First-principles data

## chalcopyrite silver aluminium sulfide in I-42d, tetragonal
HSEsol results
magnetization M: 0.00 μB per atom

## NaFeS2 in I-42d, tetragonal, double counting: fixed, kelvin: 600
PBEsol+DMFT at 600 K with a fixed double counting results
DMFT magnetic-ion character of the band-edge states (lesser of the two edge values, 0 if there is no gap or a broad band defines it): 0.0 %